Computed values

Q: What does PBEsol give for randomly placed Al vacancies in Zr3Al [Pm-3m] (5.8 per 100 lattice sites, or 23% of the Al sites)?
A: The typical distance from Al to the nearest Al is 4.31 Å, the typical distance from Al to the nearest Zr is 3.02 Å and the typical distance from Zr to the nearest Zr is 3.03 Å.